DFT results

Nb<sub>4</sub>GaGeC<sub>2</sub> (space group P-6m2, #187); DFT-r2SCAN; mean imaginary dielectric constant ε₂ due to interband transitions at wavelengths of 800 to 2500 nm: 38
Nb5GaGe2 (space group I4/mcm); DFT-r2SCAN; mean imaginary dielectric constant ε₂ due to interband transitions at wavelengths of 800 to 2500 nm: 40
ZrTi3Mn2 (space group P4/mmm); DFT-r2SCAN; mean imaginary dielectric constant ε₂ due to interband transitions at wavelengths of 800 to 2500 nm: 44
LaNiPN (space group P4/nmm, #129); DFT-r2SCAN; mean imaginary dielectric constant ε₂ due to interband transitions at wavelengths of 800 to 2500 nm: 9.1
La<sub>2</sub>IrPtZn<sub>4</sub> (space group Amm2, #38); DFT-r2SCAN; mean imaginary dielectric constant ε₂ due to interband transitions at wavelengths of 800 to 2500 nm: 30
ZrNbAu<sub>2</sub>Ge<sub>4</sub> (space group P4mm, #99); DFT-r2SCAN; mean imaginary dielectric constant ε₂ due to interband transitions at wavelengths of 800 to 2500 nm: 37
La<sub>2</sub>Cu<sub>4</sub>GaGe<sub>3</sub> (space group P-4m2, #115); DFT-r2SCAN; mean imaginary dielectric constant ε₂ due to interband transitions at wavelengths of 800 to 2500 nm: 24
BaRhGa<sub>4</sub> (space group Pmma, #51); DFT-r2SCAN; mean imaginary dielectric constant ε₂ due to interband transitions at wavelengths of 800 to 2500 nm: 27
Ti<sub>3</sub>FeNi<sub>2</sub> (space group P4/mmm, #123); DFT-r2SCAN; mean imaginary dielectric constant ε₂ due to interband transitions at wavelengths of 800 to 2500 nm: 32
Sc2Pd3Ge2 (space group C2/m); DFT-r2SCAN; mean imaginary dielectric constant ε₂ due to interband transitions at wavelengths of 800 to 2500 nm: 38
ScRhPtAu (space group Pmmm); DFT-r2SCAN; mean imaginary dielectric constant ε₂ due to interband transitions at wavelengths of 800 to 2500 nm: 23
LaYIr<sub>2</sub>Ga<sub>2</sub> (space group P-3m1, #164); DFT-r2SCAN; mean imaginary dielectric constant ε₂ due to interband transitions at wavelengths of 800 to 2500 nm: 31
V<sub>5</sub>Cr (space group Cmmm, #65); DFT-r2SCAN; mean imaginary dielectric constant ε₂ due to interband transitions at wavelengths of 800 to 2500 nm: 32
V<sub>6</sub>W<sub>5</sub>Mo (space group Immm, #71); DFT-r2SCAN; mean imaginary dielectric constant ε₂ due to interband transitions at wavelengths of 800 to 2500 nm: 26
Cs3GaTe4 (space group Imm2); r2SCAN+rVV10; mean imaginary dielectric constant ε₂ due to interband transitions at wavelengths of 800 to 2500 nm: 1.3
TbZn<sub>12</sub> (space group I4/mmm, #139); DFT-r2SCAN; mean imaginary dielectric constant ε₂ due to interband transitions at wavelengths of 800 to 2500 nm: 42